Computed values

Compound; System; Theory; Wiberg bond order from Ti to Cl; Lowest Wiberg bond order from Ti to water; Highest Wiberg bond order from Ti to water
aqueous [TiCl(H2O)5]²⁺ ion; oct., spin mult. 2; ωB97M-V/SMD//B3LYP-D4 with no outer waters; 0.85; 0.31; 0.40